{"compound": "PtCo3Ge4", "space_group": "Pm, No. 6", "method": "RPBE", "remark": "doubtful: it includes the strain energy of another functional's geometry", "enthalpy of formation [eV atom⁻¹]": -0.22}
{"compound": "In4GaAs2Bi3", "space_group": "I-4m2, No. 119", "method": "DFT (r2SCAN)", "enthalpy of formation [eV atom⁻¹]": -0.14}